DFT results

Mo (space group Im-3m), Re<sub>Mo</sub>, 1 in 32 by GGA-PBE -> energy of substitution 0.10 eV
W<sub>2</sub>MoSi<sub>6</sub> (space group C2/m), Ni<sub>Si</sub> (next to 2 Mo, 5 Si and 3 W), 1 in 30 by r2SCAN+rVV10 (remark: doubtful: it includes the strain energy of another functional's geometry) -> energy of substitution 1.66 eV
HfZrN (space group Pmn2<sub>1</sub>), Ta<sub>Zr</sub>, 1 in 8 by DFT-LDA (remark: doubtful: it includes the strain energy of another functional's geometry) -> energy of substitution 0.58 eV
MoSn<sub>3</sub>S<sub>8</sub> (space group R-3m), Al<sub>Sn</sub>, 1 in 6 by PET-OMat-S (machine-learned potential) -> energy of substitution -1.21 eV